Simulation summary

HSE06 predicts that a nearest-neighbor Al_Zr–Ta_Zr pair in monoclinic ZrO2 (charge -1, spin 1/2, about C1 symmetry, nucleus: O with 1 Ta at 2.02 Å and 2 Zr at 2.12 to 2.14 Å, 2.02 Å from the atom with the most spin) has a principal ¹⁷O hyperfine value (smallest in size) of -2.12 MHz, a principal ¹⁷O hyperfine value (middle in size) of 5.03 MHz, a principal ¹⁷O hyperfine value (largest in size) of 6.83 MHz and a core-polarization part of the isotropic ¹⁷O hyperfine coupling of 0.29 MHz.